DFT results

| Formula | Space group | Case | Theory | Remark | Result |
|---|---|---|---|---|---|
| clean m-HfO2(001) | - | Cl atom (bonded to Al) of intact adsorbed AlCl3, adsorbate coverage of 0.95 per nm² | r²SCAN ΔSCF on r²SCAN+rVV10 geometries | its lab check passed, but had no case like this; the surface is metastable, as it has a lower form; at best metastable, as a reacted form is lower | binding energy Eb of the chlorine 2p3/2 level with respect to the vacuum level of the surface without adsorbates (calibrated to one measured line) 203.51 eV |
| cubic BAs | F-43m, No. 216 | As vacancy, total magnetic moment 1 μB for q = 0 and 0 μB for q = -1 | HISS | the same atoms are lower as another defect; the spin is unsure; may be a broken-symmetry spin state; such values missed their lab check | luminescence band width at 0 K for capture of an electron by the defect with charge 0 0.12 eV; emission FWHM at 0 K for hole capture in charge state -1 0.11 eV |